{"compound": "fluorite-type Al₂Cu(110) surface", "system": "10.1 Å slab", "method": "PBEsol", "mean nearest-neighbour (NN) spacing [Å]": 2.468, "slab thickness d between the centres of the outermost atoms [Å]": 8.082, "shortest interatomic distance [Å]": 2.460}
{"compound": "Co2NiSi6", "space_group": "P-3m1", "system": "neutral Co-on-Ni antisite, 36-atom cell, from the pure elements", "method": "LDA", "remark": "doubtful: it includes the strain energy of another functional's geometry", "formation enthalpy [eV]": -0.30}
{"compound": "Bi₂Pd", "space_group": "I4/mmm", "system": "tin atom occupying a bismuth lattice site, (001)-oriented, in-plane biaxial strain of -1.2%, 1 of 18 sites doped", "method": "vdW-DF-C09", "DOS within ~0.4 eV of EF [states/eV per atom]": 0.374}
{"compound": "RhIrO4", "space_group": "Cmmm", "system": "(010) surface, 9.7 Å film", "method": "PBE", "electron work function [eV]": 6.22}
{"compound": "ordered Ta₀.₅Nb₀.₅N(100) surface", "space_group": "Imm2", "system": "5.9 Å slab", "method": "PBE", "electron work function [eV]": 4.19}
{"compound": "ordered RuGe₀.₂₅Si₀.₇₅", "space_group": "R3", "system": "neutral ruthenium monovacancy (next to 1 Ge, 6 Ru and 6 Si), supercell of 32 atoms", "method": "PBE0", "theoretical widest band gap in the vicinity of the Fermi level [eV]": 0.622, "theoretical ε(lowest unoccupied) − ε(highest occupied) [eV]": 0.000}
{"compound": "Nb3Sb", "space_group": "Pm-3n", "experimental value": "a = 5.262 Å (A15), density = 9.126 g/cm³ (β-W)", "method": "r2SCAN", "unit-cell parameter a [Å]": 5.278, "calculated density [g/cm³]": 9.046, "mean nearest-neighbour (NN) spacing [Å]": 2.717, "average distance from Nb to its 14 nearest neighbors [Å]": 3.067}
{"compound": "Pb₃C₂Ge", "space_group": "P3m1", "system": "neutral lead monovacancy (next to 1 C), 24-atom supercell, elemental reference states", "method": "r2SCAN", "formation enthalpy [eV]": -0.06}
{"compound": "MnNiTe₂(101̄0) surface", "space_group": "P3̄m1", "system": "7.0 Å slab", "method": "MACE-MPA-0 (machine-learned potential)", "surface energy per unit area [J m-2]": 0.22}
{"compound": "α-LiFeO2-type lithium indium oxide(001) surface", "system": "4.6 Å slab", "method": "HSE06@PBE", "ionization energy [eV]": 6.31}
{"compound": "Cu₂AlInW₄O₁₆", "space_group": "C2", "method": "PBEsol", "calculated density [g/cm³]": 7.954, "mean nearest-neighbour (NN) spacing [Å]": 1.887, "unit-cell parameter a [Å]": 9.340, "unit cell dimension b [Å]": 11.45, "cell parameter along the c axis [Å]": 4.921, "angle between the a and c axes of the conventional cell [°]": 90.98}
{"compound": "AlGaO₃", "space_group": "R3c", "system": "neutral gallium monovacancy, 40-atom supercell, elemental reference states", "method": "PBE+D3(BJ)", "remark": "doubtful: it includes the strain energy of another functional's geometry", "formation enthalpy [eV]": 8.87}
{"compound": "ordered Hf₀.₅Zr₀.₅O₂", "system": "thin film exposing the (010) face, with a thickness of about 10 Å, orientation given in the ordered crystal's own axes", "method": "PBE", "unit-cell parameter a [Å]": 5.105, "unit cell dimension b [Å]": 5.295, "mean nearest-neighbour (NN) spacing [Å]": 2.065, "vertical height h between the lowest and highest atoms [Å]": 9.374}
{"compound": "SnSb₂Se₂Te₂", "space_group": "R3m", "system": "ultrathin sheet, 1L", "method": "LAK", "remark": "doubtful", "ionization energy [eV]": 5.11}
{"compound": "AuCu3-type ScIn₃(111) surface", "system": "5.1 Å slab", "method": "LDA+SOC", "theoretical energy band gap [eV]": 0.00}
{"compound": "ordered Sn₀.₂₅Si₀.₂₅Ge₀.₅", "space_group": "R3m", "method": "PBE+D3(BJ)", "DOS within ~0.2 eV of EF [states/eV per atom]": 0.046}